DFT results

tetragonal Sn in I4_1/amd, tI4 β-Sn-type structure, tension along [100] under uniaxial stress; r2SCAN; transverse strain perpendicular to the loading direction and to [010] at 1% tensile strain: -0.2 %; transverse strain perpendicular to the loading direction and to [010] at 2.5% tensile strain: -0.1 %; transverse strain perpendicular to the loading direction and to [010] at 3.8% tensile strain: 0.1 %; transverse strain perpendicular to the loading direction and to [010] at 4.4% tensile strain: 0.4 %; transverse strain perpendicular to the loading direction and to [010] at 4.7% tensile strain: 0.7 %